Computed values

Compound; Space group; System; experiment; Theory; Remark; Result
(110)-oriented WGeSi surface; I4mm; 6.9 Å thick film; -; rev-vdW-DF2; doubtful: it includes the strain energy of another functional's geometry; surface energy 2.2 J/m2
InGaZnO4; R3m; (11-20) surface, 5.0 Å film; -; HSE06@PBE; -; ionization energy 7.2 eV
Zn2CdSe3; P3m1; Cl(Se) (next to 4 Zn), 1 out of 12; -; DFT-PBE; -; "lattice constant a 4.183 Å; lattice constant c 10.30 Å; mean distance from the doped site to its 4 nearest neighbours 2.692 Å; change in volume per atom 2.196 %"
(110)-oriented NiVP surface; F-43m; 3.8 Å thick film; -; DFT-PBEsol; -; "density of states within about 0.2 eV of the Fermi level 1.274 states/eV per atom; spin polarisation near the Fermi level 75.48 %"
FeNi; R-3m; -; Fe0.5Ni0.5 (alloy, Fm-3m): saturation moment per atom = 1.56 μB (single crystal, 300 K, disordered, volume magnetization); DFT-PBE; -; net moment 1.6 μB/atom
(001)-oriented MoSi surface; P2_13; 7.3 Å thick film; -; DFT-PBE; -; calculated band gap 0.0 eV
Ba2ScSbO6; P4/mmm; neutral O vacancy (next to 2 Sb), 40-atom cell; -; DFT-PBE; -; "mean outward shift of the defect site's first shell of neighbours 0.006 Å; largest shift of a host atom 0.208 Å"
SnBa2; Pnma; -; -; HSE03; -; calculated smallest direct gap 0.226 eV
Ta2SSe3; Pm; ultrathin sheet, number of layers: 2; -; DFT (LDA); -; density of states within about 0.2 eV of the Fermi level 0.729 states/eV per atom
Ga6AsSb5; P3m1; -; -; DFT (LDA); -; "lattice constant a 4.238 Å; lattice constant c 20.71 Å"
Ti2SiGeN4O2; P1; -; -; DFT-PBE; -; volume 15 Å³/atom
AlInO3; C2/m; Vac(Al)[0], supercell size: 30 atoms; -; DFT-PBE; -; "mean outward shift of the defect site's first shell of neighbours 0.165 Å; largest shift of a host atom 0.326 Å"
LiOH; P4/nmm; ultrathin sheet, number of layers: 3; -; r2SCAN+D4; -; calculated smallest direct gap 4.639 eV
antifluorite Li2S; Fm-3m; Cd substituting for Li, 1 in 32; -; DFT-PBE; -; "calculated widest gap near the Fermi level 2.728 eV; calculated gap between filled and empty levels 0.218 eV"
(001)-oriented rock salt SnAs surface; -; 8.6 Å thick film; -; DFT-PBEsol; doubtful; density of states within about 0.2 eV of the Fermi level 0.583 states/eV per atom
AlScYN3; C2/c; -; -; revPBE; doubtful: it includes the strain energy of another functional's geometry; energy of mixing from Sc2AlN3 and Y2AlN3 in the Immm structure 31.75 meV/atom
W3TaSi8; Fmmm; As(Si) (next to 5 Si and 5 W), 1 out of 16; -; PET-OMat-S (machine-learned potential); -; substitution energy 0.9 eV
Ag3In2BiO6; C2/m; -; -; PET-OMAD-S (machine-learned potential); -; volume 16 Å³/atom
PtS2; P-3m1; ultrathin sheet, 1-layer; -; optB88-vdW; -; cleavage energy 0.5 J/m2
Se5S; C2; -; -; PBE+D3(BJ); -; "lattice constant a 12.17 Å; lattice constant b 4.144 Å; lattice constant c 6.977 Å"
Li5AgCl6; P-3m1; S substituting for Cl (site 2 of 3), 1 in 24; -; DFT-PBEsol; -; "lattice constant a 3.635 Å; lattice constant c 17.80 Å; mean distance from the doped site to its 6 nearest neighbours 2.499 Å; change in volume per atom 0.122 %"
2H-SnS2; P-3m1; neutral Li interstitial, 27-atom cell; -; r2SCAN+D3(BJ); -; largest shift of a host atom 0.225 Å
In2AlN3; Imm2; (010) surface, 10.2 Å film; -; DFT-PBE; -; ionization energy 5.1 eV
Sn2GeSeTe2; P3m1; -; -; PET-MAD-S 1.6 (machine-learned potential); without LO-TO splitting; top optical phonon 163 cm-1